Calculations on a neutral Ru-on-Ni antisite in RuNiGaAl [Pmmm] (32-atom cell, from the pure elements) with DFT (PBEsol) yield an E_form of 0.04 eV.

With SevenNet-0 (machine-learned potential), we obtain for V_Pd^× (next to 3 Au, 4 Pd and 5 Pt) in Pt-Pd-Au compound Pt3Pd4Au [#12] (32-atom supercell, referenced to the pure elements) an E_form of 0.98 eV.

Calculations on V_O^× (next to 2 Mg and 2 Zn) in ordered Mg0.25Cd0.25Zn0.5O [#25] (32-atom supercell, referenced to the pure elements) with SevenNet-l3i5 (machine-learned potential) yield an E_form of 4.96 eV.

With HSE06 hybrid DFT, we obtain for V_Ti^× (site 2 of 3) in C4HfSiTi6 [#187] (48-atom supercell, referenced to the pure elements) (remark: doubtful: it includes the strain energy of another functional's geometry) an E_form of 5.14 eV.

With DFT (PBEsol), we obtain for Sr_La^× (next to 1 La, 12 Rh and 3 Sr) in Sr-La-Rh compound SrLa3Rh8 [#160] (36-atom supercell, referenced to the pure elements) an E_form of 1.30 eV.

Calculations on Sb_As^× (next to 1 Al and 3 Ga) in ordered Ga0.5Al0.5As0.25Sb0.75 [#6] (32-atom supercell, referenced to the pure elements) with r2SCAN meta-GGA yield an E_form of 0.39 eV.

With r²SCAN+SOC, we obtain for a neutral Sc vacancy (next to 12 Cu, 1 Pd and 3 Sc) in Sc3PdCu8 [P3m1] (36-atom cell, from the pure elements) (remark: doubtful: it includes the strain energy of another functional's geometry) an E_form of 2.43 eV.

Calculations on a neutral P vacancy (site 3 of 7) in In3GaAl3P7 [Cm] (42-atom cell, from the pure elements) with DFT (PBEsol) (remark: doubtful: it relaxed to a cell whose proportions differ from the given one's by over 8%) yield an E_form of 3.67 eV.

With SevenNet-0 (machine-learned potential), we obtain for V_Zn^× (site 2 of 2) in magnesium zinc sulfide (MgZn2S3) [#186] (36-atom supercell, referenced to the pure elements) an E_form of 3.74 eV.

With MS-PBEl, we obtain for a neutral Mg vacancy in MgRh3B [Amm2] (30-atom cell, from the pure elements) (remark: doubtful: it includes the strain energy of another functional's geometry) an E_form of 2.44 eV.

Calculations on a neutral Pt-on-V antisite in V2Fe3Pt3 [Pmmm] (32-atom cell, from the pure elements) with PET-OMat-S (machine-learned potential) yield an E_form of 1.00 eV.

With r2SCAN meta-GGA, we obtain for V_Sn^× (site 1 of 4) in Y-Sn compound Y3Sn7 [#65] (supercell of 30 atoms, under yttrium-rich conditions) an E_form of -0.62 eV.

With DFT (PBEsol), we obtain for O_i^× in Ti-Ni-Bi compound Ti6NiBi2 [#157] (27-atom supercell, referenced to the pure elements) an E_form of -4.07 eV.

Calculations on Cu_Au^× in Au-Cu-Sn compound AuCu3Sn4 [#164] (48-atom supercell, referenced to the pure elements) with r2SCAN meta-GGA yield an E_form of 0.45 eV.

Calculations on Si_Mg^× in magnesium ruthenium cobalt silicide (MgRuCoSi) [#216] (32-atom supercell, referenced to the pure elements) with PET-OMat-S (machine-learned potential) yield an E_form of -1.80 eV.

Calculations on V_Se^× (site 1 of 8) in ordered Ta0.5Nb0.5WSe4 [#156] (36-atom supercell, referenced to the pure elements) with HSE06 hybrid DFT (remark: doubtful: it includes the strain energy of another functional's geometry) yield an E_form of 2.43 eV.

Calculations on V_Al^× (site 1 of 2) in ordered Ga0.25Al0.75N [#121] (40-atom supercell, referenced to the pure elements) with DFT (PBEsol) yield an E_form of 9.47 eV.

With DFT (PBEsol), we obtain for V_O^× (site 4 of 6) in AuCsI4O12 [#5] (36-atom supercell, referenced to the pure elements) an E_form of 1.48 eV.

With vdW-DF-cx, we obtain for a neutral Rh vacancy in Sc3Rh2Al [P4/mmm] (24-atom cell, from the pure elements) (remark: doubtful: it includes the strain energy of another functional's geometry) an E_form of 2.59 eV.

With rev-vdW-DF2, we obtain for a neutral Sc interstitial in Sc6As3PS2 [C2/m] (36-atom cell, from the pure elements) (remark: doubtful: it includes the strain energy of another functional's geometry) an E_form of 4.13 eV.

With PET-MAD-S 1.6 (machine-learned potential), we obtain for Pd_Y^× (next to 6 In, 1 Pd and 7 Rh) in Y-Rh-Pd-In compound Y2Rh3PdIn2 [#156] (32-atom supercell, referenced to the pure elements) an E_form of 2.58 eV.

With MACE-MPA-0+D3(BJ) (machine-learned potential), we obtain for V_S^× (site 4 of 5) in Mo3S5Se3Sn [#156] (36-atom supercell, referenced to the pure elements) (remark: doubtful: the cells may differ in a second way, such as a distortion that only some of them made, so their differences needn't come from the stated change) an E_form of -0.41 eV.

With r²SCAN+rVV10, we obtain for V_S^× (site 3 of 3) in ordered CdS0.75Se0.25 [#6] (32-atom supercell, referenced to the pure elements) an E_form of 3.15 eV.

Calculations on V_F^× (site 5 of 6) in a sheet of CaF12Sb2 (30-atom supercell, referenced to the pure elements) with DFT-LDA (remark: doubtful: it includes the strain energy of another functional's geometry) yield an E_form of 3.81 eV.